DFT results

Formula & Symmetry & Method & Result \\
\hline
Li$_{2}$MnSnO$_{4}$ & P4$_{1}$ & r2SCAN+U & largest atomic moment 4.20 μB; magnetisation 0.00 T; lead of parallel spins over the best other order -32 meV per magnetic atom \\
HfTaCuAl3 & R3m & r²SCAN & spin polarisation of the current, negative for the minority spin 0.00 %; lowest plasma frequency of any direction 2.65 eV; highest plasma frequency of any direction 2.79 eV; resistivity times mean free path 23.1 10⁻¹⁶ Ω m²; resistivity times mean free path, along the best axis 22.2 10⁻¹⁶ Ω m²; resistivity times mean free path, along the worst axis 25.3 10⁻¹⁶ Ω m² \\
majindeite (Mg$_{2}$Mo$_{3}$O$_{8}$) & - & r²SCAN & formation energy -2.43 eV per atom \\
RhGeTe & P2$_{1}$/c & r2SCAN+rVV10 & volume 19.9 Å³ per atom \\